crystal & symmetry & functional & result \\
\hline
C$_{13}$H$_{14}$O$_5$ & No. 4 & r2SCAN+rVV10 & energy offset between the first and second valence bands 0.00 eV \\
Sr(SH)$_2$ & No. 164 & r2SCAN+SOC & r2SCAN+SOC band gap 3.81 eV \\
Ag3TiBr2F6 & C2/m & DFT-r2SCAN & mean Bader atomic volume of silver 18.8 Å^3; mean Bader atomic volume of titanium 6.5 Å^3; mean Bader atomic volume of bromine 28.7 Å^3; mean Bader atomic volume of fluorine 14.4 Å^3 \\
LaMgIr$_4$ & No. 216 & DFT-r2SCAN & NN Ir–Ir separation 2.66 Å; first-neighbor distance r(La–Ir) 3.13 Å; first-neighbor distance r(Mg–Ir) 3.13 Å \\